First-principles data

amorphous InGaZnO4 (a-InGaZnO4), O atom (bonded to 2 In and 1 Ga at 1.87 to 2.22 Å), defect-free, melt-quenched sample 8; LAK on r2SCAN geometries (remark: such values missed their lab check; a learned potential made the glass); ¹⁷O C_Q: 4.43 MHz